{"formula": "Mg solute atom at the Σ9 (114) symmetric tilt grain boundary about the [1-10] axis in body-centred cubic W", "case": "1 solute atom per 0.85 nm²", "xc": "DFT-r2SCAN", "remark": "this method missed its lab check", "segregation energy from a substitutional site in bulk W (negative if bound) (most stable site) [eV]": -1.36}